First-principles data

At the harmonic transition-state theory on rev-vdW-DF2 level, the reaction H2* + Cl* → HCl* + H* on Al-terminated θ-CuAl2(001) precovered with 9.6 Cl per nm² (1.46 nm² cell) (remark: this method missed its lab check on clean surfaces' barriers; the surface itself rearranges; an adsorbed state may be short-lived; the layer has a lower arrangement that the search missed; the barrier may be too high, as the path starts above the reactants' lowest state; may include a further rebuilding of the surface) shows a log10 of the site-normalized forward rate constant in s⁻¹ at unit coverages, 200 °C of -5.3, a log10 of the site-normalized forward rate constant in s⁻¹ at unit coverages, 300 °C of -2.7 and a log10 of the site-normalized forward rate constant in s⁻¹ at unit coverages, 400 °C of -1.0.
At the harmonic transition-state theory on optB88-vdW//rev-vdW-DF2 level, iPr-amd* + CH3OH* → HiPr-amd* + CH3O* on the Co(0001) surface (HiPr-amd: N,N'-diisopropylacetamidine, iPr-amd: N,N'-diisopropylacetamidinate) (remark: the same calculation in rev-vdW-DF2 missed its lab check on barriers) shows a log10 of the site-normalized forward rate constant in s⁻¹ at unit coverages, 200 °C of 8.7, a log10 of the site-normalized forward rate constant in s⁻¹ at unit coverages, 300 °C of 9.2, a log10 of the site-normalized forward rate constant in s⁻¹ at unit coverages, 400 °C of 9.6 and a log10 of the reverse rate constant in s⁻¹ at 300 °C, per site at unit coverages of 7.6.
According to harmonic transition-state theory on rev-vdW-DF2, the Langmuir–Hinshelwood step RhCl3* + AlH2* → AlH2Cl* + RhCl2* on Rh(111) (remark: this method missed its lab check on barriers; a bond is so stretched that an adsorbate may be little more than its pieces; only an estimate, as no saddle converged) has a log10 of the site-normalized forward rate constant in s⁻¹ at unit coverages, 200 °C of 11.1, a log10 of the site-normalized forward rate constant in s⁻¹ at unit coverages, 300 °C of 11.3, a log10 of the site-normalized forward rate constant in s⁻¹ at unit coverages, 400 °C of 11.4 and a log10 of the reverse rate constant in s⁻¹ at 300 °C, per site at unit coverages of 3.4.
According to harmonic transition-state theory on optB88-vdW//rev-vdW-DF2, Si2H6* → 2 SiH3* on Si-precovered Ir(111) (7.8 Si/nm²) (1.03 nm² of surface per periodic cell) (remark: the same calculation in rev-vdW-DF2 missed its lab check on clean surfaces' barriers) has a 200 °C forward rate constant, log10(k/s⁻¹) of 2.1, a 300 °C forward rate constant, log10(k/s⁻¹) of 3.6, a 400 °C forward rate constant, log10(k/s⁻¹) of 4.7, a log10 of the reverse rate constant in s⁻¹ at 300 °C, per site at unit coverages of -6.5 and a reactive sticking coefficient at 300 °C (log10) of -7.7.
At the harmonic transition-state theory on optB88-vdW//rev-vdW-DF2 level, the elementary step chain-C6* → 2 CCC* on CoSi2(111) (Si termination) (chain-C6: a chain of bare carbon atoms) (remark: the same calculation in rev-vdW-DF2 missed its lab check on barriers; the surface itself rearranges; a much lower path may exist) shows a 200 °C forward rate constant, log10(k/s⁻¹) of -7.6, a 300 °C forward rate constant, log10(k/s⁻¹) of -3.8, a 400 °C forward rate constant, log10(k/s⁻¹) of -1.1 and a log10 of the reverse rate constant in s⁻¹ at 300 °C, per site at unit coverages of 6.3.
At the harmonic transition-state theory on RPBE//rev-vdW-DF2 level, the loss of one H atom from adsorbed CH2CH to the Ru(10-11) surface, leaving C2H2* and H* shows a 200 °C forward rate constant, log10(k/s⁻¹) of 11.9, a 300 °C forward rate constant, log10(k/s⁻¹) of 12.1, a 400 °C forward rate constant, log10(k/s⁻¹) of 12.3 and a log10 of the reverse rate constant in s⁻¹ at 300 °C, per site at unit coverages of 6.5.
At the harmonic transition-state theory on rev-vdW-DF2 level, the reaction Ti(CH3CH(CH3)O)2(NH)* → Ti(CH3CH(CH3)O)(NH)* + CH3CH(CH3)O* on N/Ti-terminated TiN(100) (remark: this method missed its lab check on barriers) shows a 200 °C forward rate constant, log10(k/s⁻¹) of -5.3, a 300 °C forward rate constant, log10(k/s⁻¹) of -2.2, a 400 °C forward rate constant, log10(k/s⁻¹) of 0.0 and a log10 of the reverse rate constant in s⁻¹ at 300 °C, per site at unit coverages of 7.6.
According to harmonic transition-state theory on r2SCAN+rVV10//rev-vdW-DF2, CH3N(CH3)CH2CHN(CH3)CH3(ads) → CH3N(CH3)CH2CHN(CH2)CH3(ads) + H(ads) on Si-terminated NiSi2(111) (remark: the same calculation in rev-vdW-DF2 missed its lab check on barriers) has a 200 °C forward rate constant, log10(k/s⁻¹) of 2.6, a 300 °C forward rate constant, log10(k/s⁻¹) of 4.4, a 400 °C forward rate constant, log10(k/s⁻¹) of 5.7 and a log10 of the reverse rate constant in s⁻¹ at 300 °C, per site at unit coverages of 4.5.
According to harmonic transition-state theory on optB88-vdW//rev-vdW-DF2, the reaction Mo(N(CH3)2)2* + O* → Mo(CH3NCH2)(N(CH3)2)* + OH* on Mo(111) (remark: the same calculation in rev-vdW-DF2 missed its lab check on barriers) has a log10 of the site-normalized forward rate constant in s⁻¹ at unit coverages, 200 °C of 4.2, a log10 of the site-normalized forward rate constant in s⁻¹ at unit coverages, 300 °C of 5.7, a log10 of the site-normalized forward rate constant in s⁻¹ at unit coverages, 400 °C of 6.7 and a log10 of the reverse rate constant in s⁻¹ at 300 °C, per site at unit coverages of 9.6.
At the harmonic transition-state theory on r2SCAN+rVV10//rev-vdW-DF2 level, the reaction Co(Me-amd)* → Co* + Me-amd* on Al/Co-terminated CoAl(110) (Me-amd: N,N'-dimethylacetamidinate) (remark: the same calculation in rev-vdW-DF2 missed its lab check on barriers; the energy of spin polarization is rev-vdW-DF2's; the program warned about an electronic state; may be too high, as its change with spin is borrowed; the slab's lower magnetic state isn't used) shows a 200 °C forward rate constant, log10(k/s⁻¹) of 7.8, a 300 °C forward rate constant, log10(k/s⁻¹) of 8.7, a 400 °C forward rate constant, log10(k/s⁻¹) of 9.4 and a log10 of the reverse rate constant in s⁻¹ at 300 °C, per site at unit coverages of 7.4.
According to harmonic transition-state theory on optB88-vdW//rev-vdW-DF2, the reaction Ir(Cp)* → Ir(cyclo[CCHCHCHCH])* + H* on Si-terminated IrSi(011) (axes b < a < c) (remark: the same calculation in rev-vdW-DF2 missed its lab check on barriers) has a 200 °C forward rate constant, log10(k/s⁻¹) of -3.3, a 300 °C forward rate constant, log10(k/s⁻¹) of -0.6, a 400 °C forward rate constant, log10(k/s⁻¹) of 1.3 and a log10 of the reverse rate constant in s⁻¹ at 300 °C, per site at unit coverages of 3.8.
According to harmonic transition-state theory on rev-vdW-DF2, the reaction RhCl3* → RhCl2* + Cl* on Si-terminated MnP-type RhSi(011) (axes b < a < c) precovered with 3.8 N(CH3)2 per nm² (1.58 nm² cell) (remark: this method missed its lab check on clean surfaces' barriers; the layer rearranges into a higher form than its reference, and a lower one may exist; an adsorbed state may be short-lived; it may split as it lands; may be too fast, as any rise to the separated fragments isn't counted) has a 200 °C forward rate constant, log10(k/s⁻¹) of 10.0, a 300 °C forward rate constant, log10(k/s⁻¹) of 10.4 and a 400 °C forward rate constant, log10(k/s⁻¹) of 10.8.
According to harmonic transition-state theory on RPBE//rev-vdW-DF2, the reaction SiH* → H* + Si* on Si-terminated Mo5Si3(110) has a 200 °C forward rate constant, log10(k/s⁻¹) of 10.8, a 300 °C forward rate constant, log10(k/s⁻¹) of 11.2, a 400 °C forward rate constant, log10(k/s⁻¹) of 11.5 and a log10 of the reverse rate constant in s⁻¹ at 300 °C, per site at unit coverages of 10.7.
According to harmonic transition-state theory on rev-vdW-DF2, the reaction of AlBr* with H* forming Al* and HBr* on Al/Sc-terminated Al3Sc(111) (remark: this method missed its lab check on barriers; only an estimate, as no saddle converged) has a log10 of the site-normalized forward rate constant in s⁻¹ at unit coverages, 200 °C of -4.5, a log10 of the site-normalized forward rate constant in s⁻¹ at unit coverages, 300 °C of -1.2 and a log10 of the site-normalized forward rate constant in s⁻¹ at unit coverages, 400 °C of 1.2.
At the harmonic transition-state theory on r2SCAN+rVV10//rev-vdW-DF2 level, the reaction TaI5* + AlCl3* → AlCl3I* + TaI4* on Al-terminated Al3Ta(110) (remark: the same calculation in rev-vdW-DF2 missed its lab check on barriers; close to its periodic image, so may depend on the cell's size; further bonds break past the saddle) shows a log10 of the site-normalized forward rate constant in s⁻¹ at unit coverages, 200 °C of 4.7, a log10 of the site-normalized forward rate constant in s⁻¹ at unit coverages, 300 °C of 6.0, a log10 of the site-normalized forward rate constant in s⁻¹ at unit coverages, 400 °C of 6.9 and a log10 of the reverse rate constant in s⁻¹ at 300 °C, per site at unit coverages of 4.0.
According to harmonic transition-state theory on rev-vdW-DF2, splitting of chemisorbed CHNH into adsorbed HCN and a hydrogen adatom on Si-terminated WSi2(112) with the tetragonal structure (remark: this method missed its lab check on barriers) has a 200 °C forward rate constant, log10(k/s⁻¹) of 3.7, a 300 °C forward rate constant, log10(k/s⁻¹) of 5.3 and a 400 °C forward rate constant, log10(k/s⁻¹) of 6.5.